Calculated properties

HF₂⁻-mediated Si–Ge bond scission in the SiGe model cluster Si(SiH₃)₂(OH)-GeH₃ in water (3 additional explicit water molecules, 1 M etchant, associative mechanism) was studied in PBE0-D3(BJ)/SMD//B3LYP-D4 (remark: this method missed its lab check; rough, as its top isn't a saddle; ωB97M-V's barriers for Ge and SiGe are far above those from measured etch rates), where its Gibbs energy barrier at 25 °C (largest rise from the reactants or any minimum reached first) equals 72.2 kJ/mol and its log10 of the Eyring rate per bond in s⁻¹ (25 °C, 1 mol/L of etchant) equals 0.2. Within ωB97M-V/SMD//B3LYP-D4, aqueous-phase oxidation by peroxyacetic acid of the Si-Si bond in silicon modeled as a SiH(SiH₃)₂-SiH₃ cluster (single-step oxidation in 1 M etchant, 3 extra water molecules treated explicitly) (remark: this method missed its lab check) is found to have a Gibbs energy barrier at 25 °C (largest rise from the reactants or any minimum reached first) of 108.2 kJ/mol, a log10 of the Eyring rate per bond in s⁻¹ (25 °C, 1 mol/L of etchant) of -6.2 and a log10 of the second-order Eyring rate constant per bond in L mol⁻¹ s⁻¹ (25 °C, dilute limit) of -6.2. Within LC-ωPBE-D3(BJ)/SMD//B3LYP-D4, the aqueous cleavage of the Ta-O bond of TaO(OH)2-OTaO(OH)2 (a cluster model of Ta2O5) by acid hydrolysis with H3O⁺ (3 further explicit waters, etchant at 1 mol/L, hydrolysis) (remark: this method missed its lab check; the metal has fewer neighbors than in many solids, so may react far more easily than its film; the metal may hold too few waters; ωB97M-V's barriers on metals are below measured ones; forms with a further bridge, which can be much lower, were left out) is found to have a Gibbs energy barrier at 25 °C (largest rise from the reactants or any minimum reached first) of 78.2 kJ/mol and a log10 of the Eyring rate per bond in s⁻¹ (25 °C, 1 mol/L of etchant) of -0.9. Within r2SCAN-D4/SMD//B3LYP-D4, the cleavage of the W–O bond by aqueous Cl⁻ in the WO₂(OH)-OWO₂OH cluster model of WO₃ (microsolvated by 3 extra waters, 1 mol/L etchant, metal binds the entering ligand first) (remark: this method missed its lab check; the metal has fewer neighbors than in many solids, so may react far more easily than its film; the metal may hold too few waters; ωB97M-V's barriers on metals are below measured ones; forms with a further bridge, which can be much lower, were left out) is found to have a Gibbs energy barrier at 25 °C (largest rise from the reactants or any minimum reached first) of 38.1 kJ/mol and a log10 of the Eyring rate per bond in s⁻¹ (25 °C, 1 mol/L of etchant) of 6.1. Within DLPNO-CCSD(T)/CBS//B3LYP-D4 plus ωB97M-V/SMD solvation, OH⁻ attack on SiH₃-H in water leading to Si–H cleavage (explicit solvation by 3 further H2O, 1 mol dm⁻³ etchant, associative mechanism as an alternative to the lowest route found) (remark: this method missed its lab check) is found to have a Gibbs energy barrier at 25 °C (largest rise from the reactants or any minimum reached first) of 86.1 kJ/mol. Within PBE0-D3(BJ)/SMD//B3LYP-D4, the aqueous cleavage of the Si-N bond of Si(NH2)3-NH2 (a cluster model of silicon nitride) by water (helped by acetic acid) (3 further explicit waters, etchant at 1 mol/L, an alternative to the lowest path found, associative path) (remark: this method missed its lab check; ωB97M-V's Si-N barriers are far below those from measured etch rates) is found to have a Gibbs energy barrier at 25 °C (largest rise from the reactants or any minimum reached first) of 38.6 kJ/mol. Within r2SCAN-D4/SMD//B3LYP-D4, hydrolytic cleavage of the germanium–silicon bond of the SiGe model compound GeH(SiH₃)₂-SiH₃ by H2O in an aqueous medium (adduct-free direct route in pure H₂O, 3 explicit waters in addition to the reactants) (remark: this method missed its lab check; ωB97M-V's barriers for Ge and SiGe are far above those from measured etch rates) is found to have a Gibbs energy barrier at 25 °C (largest rise from the reactants or any minimum reached first) of 190.4 kJ/mol and a log10 of the Eyring rate per bond in s⁻¹ (25 °C, in pure water) of -20.6. the aqueous Si(NH₂)₃-N(CH₃)SiH₃ + HF reaction (Si–N cleavage, SiCN cluster model) (3 additional explicit water molecules, 1 M etchant, associative mechanism) was studied in LC-ωPBE-D3(BJ)/SMD//B3LYP-D4 (remark: this method missed its lab check; probably overstates the barrier, as another protonated group would leave first; ωB97M-V's Si-N barriers are far below those from measured etch rates), where its Gibbs energy barrier at 25 °C (largest rise from the reactants or any minimum reached first) equals 41.7 kJ/mol and its log10 of the Eyring rate per bond in s⁻¹ (25 °C, 1 mol/L of etchant) equals 5.5. Within ωB97M-V/SMD//B3LYP-D4, the aqueous cleavage of the Si-O bond of Si(OSiH3)2(OH)-OSiH3 (a cluster model of SiO2) by water (helped by ethylenediamine) (3 further explicit waters, etchant at 1 mol/L, an alternative to the lowest path found, associative path) (remark: this method missed its lab check) is found to have a Gibbs energy barrier at 25 °C (largest rise from the reactants or any minimum reached first) of 56.2 kJ/mol. Within ωB97M-V/C-PCM//B3LYP-D4, OH⁻-mediated Si–O bond scission in the SiO₂ model cluster SiF₃-OSi(OSiH₃)₃ in water (explicit solvation by 3 further H2O, 1 mol dm⁻³ etchant, associative mechanism as an alternative to the lowest route found) (remark: this method missed its lab check; rough, as a constrained structure stands in for a saddle; the vibrations don't confirm a saddle) is found to have a Gibbs energy barrier at 25 °C (largest rise from the reactants or any minimum reached first) of 71.9 kJ/mol. low-k OSG Si-O scission by F⁻(aq) with NH₄⁺(aq) (cluster model Si(CH₃)₃-OSiH₃) (direct reaction with 1 molar preassociated etchant, no adduct formed, 3 added explicit waters, not the lowest path identified) was studied in LC-ωPBE-D3(BJ)/SMD//B3LYP-D4 (remark: this method missed its lab check), where its Gibbs energy barrier at 25 °C (largest rise from the reactants or any minimum reached first) equals 92.0 kJ/mol. Within ωB97M-V/SMD//B3LYP-D4, aqueous-phase Si–O bond scission by HF + H₃O⁺ in the SiO₂ model cluster Si(OSiH₃)(OH)F-OSiH₃ (extra explicit H2O: 3, etchant: 1 mol/L, preassociated, mechanism: associative) (remark: this method missed its lab check) is found to have a Gibbs energy barrier at 25 °C (largest rise from the reactants or any minimum reached first) of 52.8 kJ/mol and a log10 of the Eyring rate per bond in s⁻¹ (25 °C, 1 mol/L of preassociated etchant) of 3.5. the aqueous oxidation of the Ge-Si bond of GeH2(SiH3)-SiH3 (a cluster model of SiGe) by HO2⁻ (no further explicit waters, etchant at 1 mol/L, multistep oxidation) was studied in LC-ωPBE-D3(BJ)/SMD//B3LYP-D4 (remark: this method missed its lab check; with so few waters the separated reactants lie too high, so the etchant seems too reactive; ωB97M-V's barriers for Ge and SiGe are far above those from measured etch rates), where its Gibbs energy barrier at 25 °C (largest rise from the reactants or any minimum reached first, even off the path) equals 43.8 kJ/mol and its log10 of the Eyring rate per bond in s⁻¹ (25 °C, 1 mol/L of etchant) equals 5.1. Within ωB97M-V/C-PCM//B3LYP-D4, the wet-chemical oxidation by aqueous H₂O₂ of the Si-Si bond of Si(OH)₂-Si on a Si(100)-like edge of a 10-atom Si cage cluster passivated with H (stepwise oxidation mechanism, 3 additional explicit waters, etchant concentration 1 mol/L) (remark: this method missed its lab check) is found to have a Gibbs energy barrier at 25 °C (largest rise from the reactants or any minimum reached first) of 85.3 kJ/mol and a log10 of the Eyring rate per bond in s⁻¹ (25 °C, 1 mol/L of etchant) of -2.1. the H₃PO₄-aided reaction of liquid water with Si(SiH₃)₃-F (a cluster model of silicon after a halogen etch) that breaks the Si-F bond (3 additional explicit water molecules, 1 M etchant, direct pathway without adduct formation) was studied in r2SCAN-D4/SMD//B3LYP-D4 (remark: this method missed its lab check), where its Gibbs energy barrier at 25 °C (largest rise from the reactants or any minimum reached first) equals 68.8 kJ/mol and its log10 of the Eyring rate per bond in s⁻¹ (25 °C, 1 mol/L of etchant) equals 0.7. Within ωB97M-V/SMD//B3LYP-D4, the aqueous GeH(GeH₃)₂-SiH₃ + HF reaction (Ge–Si cleavage, SiGe cluster model) (3 additional explicit water molecules, 1 M etchant, direct pathway without adduct formation) (remark: this method missed its lab check; ωB97M-V's barriers for Ge and SiGe are far above those from measured etch rates) is found to have a Gibbs energy barrier at 25 °C (largest rise from the reactants or any minimum reached first) of 198.5 kJ/mol, a log10 of the Eyring rate per bond in s⁻¹ (25 °C, 1 mol/L of etchant) of -22.0 and a log10 of the second-order Eyring rate constant per bond in L mol⁻¹ s⁻¹ (25 °C, dilute limit) of -22.0. the aqueous cleavage of the Si-O bond of Si(OH)3-OSiH3 (a cluster model of SiO2) by HF2⁻ (1 further explicit water, etchant at 1 mol/L, associative path) was studied in LC-ωPBE-D3(BJ)/SMD//B3LYP-D4 (remark: this method missed its lab check; with so few waters the separated reactants lie too high, so the etchant seems too reactive), where its Gibbs energy barrier at 25 °C (largest rise from the reactants or any minimum reached first) equals 46.6 kJ/mol and its log10 of the Eyring rate per bond in s⁻¹ (25 °C, 1 mol/L of etchant) equals 4.6. H₂F₃⁻-mediated Si–O bond scission in the SiO₂ model cluster Si(OH)F₂-OSiH₃ in water (explicit solvation by 3 further H2O, 1 mol dm⁻³ etchant, associative mechanism as an alternative to the lowest route found) was studied in ωB97M-V/C-PCM//B3LYP-D4 (remark: this method missed its lab check), where its Gibbs energy barrier at 25 °C (largest rise from the reactants or any minimum reached first) equals 31.7 kJ/mol. Within r2SCAN-D4/SMD//B3LYP-D4, the aqueous cleavage of the Ti-O bond of Ti(OH)3-OTi(OH)3 (a cluster model of TiO2) by NH3 (3 further explicit waters, etchant at 1 mol/L, an alternative to the lowest path found, a path on which the metal first binds the new group) (remark: this method missed its lab check; the metal has fewer neighbors than in many solids, so may react far more easily than its film; the metal may hold too few waters; ωB97M-V's barriers on metals are below measured ones; forms with a further bridge, which can be much lower, were left out) is found to have a Gibbs energy barrier at 25 °C (largest rise from the reactants or any minimum reached first) of 62.2 kJ/mol. the aqueous cleavage of the Si-O bond of C6H18O3Si3 (SMILES C[Si]1(C)O[Si](C)(C)[O:2][Si:1](C)(C)O1, between its mapped atoms) by acid hydrolysis with H3O⁺ (explicit solvation by 3 further H2O, 1 mol dm⁻³ etchant, associative mechanism as an alternative to the lowest route found) was studied in PBE0-D3(BJ)/SMD//B3LYP-D4 (remark: this method missed its lab check; probably too high, as the hydronium must stay beside the bond), where its Gibbs energy barrier at 25 °C (largest rise from the reactants or any minimum reached first) equals 96.4 kJ/mol. water attack on B(OH)₂–OSi(OH)₃ with B–O bond rupture in the aqueous phase (molecular model of borosilicate glass) (pure water, 3 explicit water molecules added, associative alternative to the lowest pathway identified) was studied in ωB97M-V/SMD//B3LYP-D4 (remark: this method missed its lab check), where its Gibbs energy barrier at 25 °C (largest rise from the reactants or any minimum reached first) equals 56.0 kJ/mol. the cleavage of the Si–O bond by aqueous F⁻ in the Si(OH)F₂-OSiH₃ cluster model of SiO₂ (6 additional explicit water molecules, 1 M etchant, associative mechanism) was studied in ωB97M-V/C-PCM//B3LYP-D4 (remark: this method missed its lab check), where its Gibbs energy barrier at 25 °C (largest rise from the reactants or any minimum reached first) equals 56.4 kJ/mol and its log10 of the Eyring rate per bond in s⁻¹ (25 °C, 1 mol/L of etchant) equals 2.9. Within ωB97M-V/SMD//B3LYP-D4, the oxidation of the Ge–H bond in the Ge cluster model GeH(GeH₃)(OH)-H by peracetic acid in aqueous solution (single-step oxidation in 1 M etchant, 3 extra water molecules treated explicitly) (remark: this method missed its lab check; B3LYP-D4 and ωB97M-V disagree, so the saddle may be misplaced; probably too high, as this functional overestimates saddles with a long O-O bond; ωB97M-V's barriers for Ge and SiGe are far above those from measured etch rates) is found to have a Gibbs energy barrier at 25 °C (largest rise from the reactants or any minimum reached first) of 124.2 kJ/mol, a log10 of the Eyring rate per bond in s⁻¹ (25 °C, 1 mol/L of etchant) of -9.0 and a log10 of the second-order Eyring rate constant per bond in L mol⁻¹ s⁻¹ (25 °C, dilute limit) of -9.0. Within PBE0-D3(BJ)/SMD//B3LYP-D4, the oxidation of the Ge–H bond in the Ge cluster model Ge(GeH₃)₃-H by H₂O₂ in aqueous solution (single-step oxidation in 1 M etchant, 3 extra water molecules treated explicitly) (remark: this method missed its lab check; B3LYP-D4 and ωB97M-V disagree, so the saddle may be misplaced; ωB97M-V's barriers for Ge and SiGe are far above those from measured etch rates) is found to have a Gibbs energy barrier at 25 °C (largest rise from the reactants or any minimum reached first) of 116.6 kJ/mol and a log10 of the Eyring rate per bond in s⁻¹ (25 °C, 1 mol/L of etchant) of -7.6.